Simulation summary

Compound	Symmetry	Case	Theory	Remark	Result
lanthanum gold zinc silicide La2AuZnSi2	P-6m2, No. 187	(11-20) face, 6.4 Å film	HSE06 hybrid DFT	doubtful: it includes the strain energy of another functional's geometry	surface formation energy 1.27 J/m^2
γ-InSe	R3m, No. 160	freestanding sheet, 2 layers	r²SCAN+D3(BJ)	-	valence band maximum below the vacuum level 5.90 eV
Br4 I2 K2 Ti1	C2/m, No. 12	-	HSE06 hybrid DFT	-	ΔHf -1.53 eV per atom
Ti-Cu compound Ti3Cu	Pm-3m, No. 221	W incorporated on the Ti sublattice, 1 in 24	DFT (PBEsol)	-	mean density of states in a window of roughly ±0.4 eV centred on EF 1.393 states/eV per atom
Al1 As2 Ga4 P3(11-20) slab	R3m, No. 160	7.8 Å film	DFT-LDA	-	electron affinity χ 4.38 eV
Cu2HgSiO4	Pmn21	-	r²SCAN50	-	calculated bandgap energy 2.95 eV
Pb3Sn2SeTe4	I4/mmm	(110) surface, 6.3 Å film	HSE06 hybrid DFT	-	mean nearest-neighbour distance 2.908 Å; height difference between the highest and lowest nuclei in the film 3.314 Å; minimum interatomic distance 2.772 Å
hcp Ag	P63/mmc, No. 194	Li substitutional, 2.78% Li	r2SCAN meta-GGA	-	a-axis length 2.896 Å; length of lattice vector c 4.758 Å; mean dopant–neighbour distance over the 12 closest atoms 2.883 Å; relative change in volume per atom -0.309 %
tantalum tungsten vanadium carbide Ta5W2VC8	Cm, No. 8	neutral C vacancy (next to 3 Ta and 3 W), 48-atom cell, from the pure elements	r²SCAN+SOC	-	defect formation energy -0.09 eV
hafnium zirconium molybdenum germanide HfZr3Mo2Ge4	Amm2, No. 38	-	PET-OMat-S (machine-learned potential)	-	transverse elastic wave velocity in the polycrystal 3.264 km s⁻¹; elastic-constant Debye temperature TD 411.9 K
CmPt2	Fd-3m, No. 227	neutral Cm incorporated on the Pt sublattice, 24-atom cell	v2-sregTM	-	mean density of states in a window of roughly ±0.4 eV centred on EF 0.582 states/eV per atom; DOS spin polarization near EF 0.24 %; total magnetic moment per cell 63.79 Bohr magnetons; largest local magnetic moment (spin contribution) 6.712 Bohr magnetons
Ag-Sn compound AgSn	I4/m, No. 87	(100) face, 10.6 Å film	PET-OMat-S (machine-learned potential)	-	surface formation energy 0.47 J/m^2
Bi2 I1 O4 Yb1	P4/mmm, No. 123	neutral O vacancy, 32-atom cell	r2SCAN meta-GGA	doubtful	mean density of states in a window of roughly ±0.4 eV centred on EF 1.807 states/eV per atom
Ir2B3	P63/mmc	(10-10) surface, 10.7 Å film	DFT (PBEsol)	-	mean density of states in a window of roughly ±0.2 eV centred on EF 0.253 states/eV per atom
RuNi2Cu2	R-3m	-	r2SCAN meta-GGA	-	average volume per atom 11.6 Å3/atom
MgZr3N	Pmmm	As substituting for N, 1 in 6	DFT-LDA	doubtful: it includes the strain energy of another functional's geometry	substitution energy E_sub 4.50 eV
Mg2CdTeO6	R3	neutral Cd vacancy, 40-atom cell	DFT (PBEsol)	-	total magnetic moment per cell 2 Bohr magnetons; largest local magnetic moment (spin contribution) 0.274 Bohr magnetons
lanthanum lead carbide La5Pb3C	P63/mcm, No. 193	N incorporated on the C sublattice, 1 in 4	r²SCAN+SOC	-	substitution energy E_sub -2.56 eV
tantalum silicide Ta2Si	I4/mcm, No. 140	Cr incorporated on the Si sublattice, 1 in 8	r²SCAN+SOC	-	mean density of states in a window of roughly ±0.4 eV centred on EF 0.571 states/eV per atom
Al1 B1 In2 Sb4(010) slab	Cm, No. 8	10.7 Å film	BEEF-vdW	-	valence band maximum below the vacuum level 4.78 eV
tantalum titanium vanadium carbide Ta3Ti2VC6	P-1, No. 2	neutral interstitial N atom, 24-atom cell, from the pure elements	rMS-RPBEl	doubtful: it includes the strain energy of another functional's geometry	defect formation energy 4.75 eV
cesium manganese telluride CsMnTe2	P-1, No. 2	neutral Te vacancy (3-fold site), 32-atom cell, from the pure elements	PET-OMat-S (machine-learned potential)	-	defect formation energy 1.28 eV
lithium oxide LiO	P42/mnm, No. 136	neutral Li vacancy, 32-atom cell, Li-rich	DFT (PBEsol)	-	defect formation energy 3.75 eV
marrite (AgPbAsS3)	-	(001) face, 3.6 Å film	r2SCAN meta-GGA	-	surface formation energy 0.22 J/m^2
Ge1 Na1 O5 Sb1	C2/c, No. 15	-	r²SCANh	-	calculated largest spacing between adjacent energy levels near the Fermi level 3.926 eV; calculated energy gap between occupied and unoccupied states 3.926 eV
Bi4 Sb2 Se1 Te8	Cm, No. 8	-	r²SCAN+D3(BJ)	-	average volume per atom 33.8 Å3/atom
scandium indium aluminum nitride Sc2InAl3N6	P-3m1, No. 164	Ge incorporated on the Al sublattice (site 2 of 2), 1 in 12	r²SCAN+D3(BJ)-ATM	-	substitution energy E_sub 4.13 eV
Zr-Zn-Al compound Zr4Zn3Al	P4/mmm, No. 123	(110) face, 10.8 Å film	r2SCAN meta-GGA	-	calculated bandgap energy 0.00 eV
copper cobalt tin sulfide CuCoSnS4	Imma, No. 74	Al incorporated on the Co sublattice, 1 in 4	PET-OMat-S (machine-learned potential)	-	substitution energy E_sub -1.79 eV
lanthanum titanium oxide LaTiO3	C2/m, No. 12	(001) face, 11.7 Å film	AM05	doubtful: it includes the strain energy of another functional's geometry	surface formation energy 1.58 J/m^2
Ge1 Pd3 Pt1 Si2 Sn1 Zr4	Cm, No. 8	-	HSE06 hybrid DFT	-	calculated bandgap energy 0.81 eV
AgCrP2S6	P2/c	sheet, 1 layer	HSE06 hybrid DFT	not the ground state	electron affinity χ 4.44 eV